Simulation summary

Si30B8O72 model of borosilicate glass with four B for every 15 Si, one N2 molecule, at one cell's bottleneck, in a ring of 6 Si, 2 B and 8 O atoms, centred 2.04 Å from the nearest atom of the undisturbed glass, closest contact N to O 2.47 Å, at the transition state / r²SCAN+rVV10 (remark: the glass is a bond-switching model) / harmonic wavenumber of the guest with the glass held still (highest mode): 2480 cm-1 / harmonic wavenumber of the guest with the glass held still (2nd highest mode): 310 cm-1 / harmonic wavenumber of the guest with the glass held still (3rd highest mode): 270 cm-1 / harmonic wavenumber of the guest with the glass held still (4th highest mode): 210 cm-1 / harmonic wavenumber of the guest with the glass held still (5th highest mode): 150 cm-1
non-crystalline GeS2, one N2 molecule, TS geometry at one supercell's bottleneck, centred 2.48 Å from the nearest atom of the empty host, with a closest N–S contact of 2.76 Å / r²SCAN+rVV10 (remark: a learned potential made the glass; one of the path's saddles is unconfirmed, so the barrier may be too low) / harmonic wavenumber of the guest with the glass held still (highest mode): 2470 cm-1 / harmonic wavenumber of the guest with the glass held still (2nd highest mode): 230 cm-1 / harmonic wavenumber of the guest with the glass held still (3rd highest mode): 200 cm-1 / harmonic wavenumber of the guest with the glass held still (4th highest mode): 100 cm-1 / harmonic wavenumber of the guest with the glass held still (5th highest mode): 70 cm-1
amorphous InGaZnO4, one Ar atom, at one cell's lowest site, centred 1.24 Å from the nearest atom of the undisturbed glass, closest contact Ar to O 2.67 Å, at rest / r²SCAN+rVV10 (remark: a learned potential made the glass; bonds of the glass change) / harmonic wavenumber of the guest with the glass held still (highest mode): 240 cm-1 / harmonic wavenumber of the guest with the glass held still (2nd highest mode): 210 cm-1 / harmonic wavenumber of the guest with the glass held still (3rd highest mode): 130 cm-1
amorphous In2O3, one H2O molecule, at one cell's lowest site, centred 2.3 Å from the nearest atom of the undisturbed glass, closest contact H to O 1.50 Å, at rest / r²SCAN+rVV10 (remark: a learned potential made the glass; for the intact gas, which may also react with the glass; the energy may include a settling of the glass) / harmonic wavenumber of the guest with the glass held still (highest mode): 2960 cm-1 / harmonic wavenumber of the guest with the glass held still (2nd highest mode): 2390 cm-1 / harmonic wavenumber of the guest with the glass held still (3rd highest mode): 1660 cm-1 / harmonic wavenumber of the guest with the glass held still (4th highest mode): 1080 cm-1 / harmonic wavenumber of the guest with the glass held still (5th highest mode): 1000 cm-1 / harmonic wavenumber of the guest with the glass held still (6th highest mode): 820 cm-1